| formula | space group | case | experimental value | functional | remark | result |
|---|---|---|---|---|---|---|
| Li3Fe3NbO8 | R-3m | - | - | PBE | - | largest local magnetic moment (spin contribution) 3.866 μ_B |
| ordered Al0.25Ga0.75P | P-43m, cubic | ε_biax = -2.4% in the (001) plane | - | PBEsol | - | mean atomic volume 20 A^3/atom |
| NaAsSSe | R3m, rhombohedral | lattice fixed to that of NaSbSSe | - | HSE06@PBE | - | calculated minimum direct band gap 1.950 eV |
| W2CoNi | P4/mmm | - | - | PBE | not the ground state | net magnetic moment μ 0.2 μ_B/atom |
| LuYIn4Ga2 | Pmm2, orthorhombic | ε_biax = +2% in the (001) plane | - | SevenNet-0 (machine-learned potential) | - | energy difference ΔE with respect to the unstrained lattice 1.720 meV per atom; mean biaxial stress (tension positive) 0.620 GPa |
| AlCu | Pm-3m, cubic | - | - | PBE | - | DOS within ~0.2 eV of EF 0.323 states/eV per atom; average band velocity magnitude at EF 8.847 10⁵ m/s |
| InB2N2P | Amm2, orthorhombic | - | - | r2SCAN+rVV10 | - | calculated minimum direct band gap 0.864 eV |
| GdAgPb | P63/mmc, hexagonal | - | - | PET-OMat-S (machine-learned potential) | - | G_Hill 29.17 GPa; VRH Young's modulus 74.64 GPa; C11 113.9 GPa; C12 43.70 GPa; C13 41.80 GPa; C33 57.35 GPa |
| ScGe2SbS5 | - | sheet, +1% biaxial strain in its plane | - | SCAN | - | harmonic average of the effective mass of holes over crystal directions 0.652 m_e |
| VMo4Si10 | I4/mmm, tetragonal | -1.6% strain applied along the [001] axis | - | PBEsol | - | mean atomic volume 13 A^3/atom |
| Ba2EuCd3O6 | P6322, hexagonal | - | - | PBE+U | - | largest local magnetic moment (spin contribution) 6.670 μ_B |
| PtAsF | - | freestanding sheet | - | PBEsol | - | lattice parameter along the a axis 3.409 Å; average nearest-neighbor distance 2.332 Å; vertical distance between the top and bottom atoms 2.553 Å; minimum first-shell distance around Pt 2.303 Å; largest Pt–ligand distance in the first coordination shell 2.391 Å |
| TaMo3S8 | Imm2, orthorhombic | ε_biax = -0.75% in the (010) plane | - | r2SCAN+D3(BJ) | - | mean atomic volume 18 A^3/atom |
| gallium orthophosphate | I-4, tetragonal | - | - | PBEsol | - | C33 59.35 GPa; C44 20.16 GPa; Voigt-Reuss-Hill Poisson ratio ν_VRH 0.234; isotropic aggregate VP 3.917 km/s; speed of sound (shear waves, polycrystal) 2.309 km/s; elastic Debye temperature θD 315.7 K |
| TaSiC2 | P3m1, trigonal | +1% biaxial strain parallel to (10-10), zero out-of-plane strain | - | RPBE | - | DOS within ~0.4 eV of EF 0.324 states/eV per atom |
| Hf2NbTi3C6 | C2/m, monoclinic | - | - | PBEsol | - | DOS within ~0.4 eV of EF 0.214 states/eV per atom |
| nickel monoboride | Pnma, orthorhombic | - | NiB (orthorhombic, Cmcm): formation enthalpy -46.4 kJ/mol (298 K) | AM05 | doubtful: it includes the strain energy of another functional's geometry | formation energy per atom -0.3 eV per atom |
| ordered In0.5Ga0.5Se | - | freestanding sheet, isotropic in-plane strain of +3% | - | PBEsol | - | energy difference ΔE with respect to the unstrained lattice 13.44 meV per atom; mean normal membrane stress (tension positive) 2.134 N/m |
| GaSBr | - | freestanding sheet, isotropic in-plane strain of +1% | - | r2SCAN | without LO-TO splitting | ω_max(Γ) 344 cm^-1 |
| Hf2ZrO6 | P-3m1, trigonal | at 5 gigapascals | - | PET-MAD-S 1.6 (machine-learned potential) | - | mean atomic volume 11 A^3/atom |
| ordered Ga0.5Al0.5Sb | R3m, rhombohedral | - | - | MACE-MPA-0 (machine-learned potential) | - | mean atomic volume 30 A^3/atom |
| BiSbSe2Te | - | freestanding sheet, isotropic in-plane strain of +2% | - | r2SCAN | - | electron affinity 5.0 eV |
| CdInAlSe4 | - | sheet, on the lattice of CdInAlS4 | - | PBE | - | effective mass of electrons 0.16 m_e |
| InGa5P3As3 | Cm, monoclinic | - | - | HSE06@PBE | - | calculated minimum direct band gap 1.469 eV |